At the HSE06 level, Sc on Si's site in 4H-SiC [P63mc] (in its lowest form at each charge) (remark: not checked against measurements) shows a change in formation energy at a hydrostatic volume change of -1.5% (charge 0) of 202 meV, a change in formation energy at a hydrostatic volume change of +1.5% (charge 0) of -199 meV, a change in formation energy at -2% biaxial strain in the (001) plane (charge 0) of 544 meV, a change in formation energy at +2% biaxial strain in the (001) plane (charge 0) of -575 meV, a change in formation energy at -1% strain under uniaxial stress along [100] in the most favourable orientation (charge 0) of 100 meV and a change in formation energy at +1% strain under uniaxial stress along [100] in the most favourable orientation (charge 0) of -122 meV.